Simulation summary

formula	system	functional	remark	quadrupole coupling C_Q of ¹¹⁵In [MHz]
a-InGaZnO₄ (cooling rate 270 K/ps)	In atom (bonded to 5 O; 3.07 Å from the defect) at an O vacancy holding two H (charge +2; as one H on metal and a hydroxyl; the missing O was bonded to 1 In, 1 Ga and 2 Zn; nearest metals Ga at 1.8 Å, Zn at 2.1 Å, In at 2.3 Å, Zn at 2.5 Å and Zn at 3.3 Å)	HSE06 on r2SCAN geometries	such values missed their lab check, which had only other elements; a learned potential made the glass	-146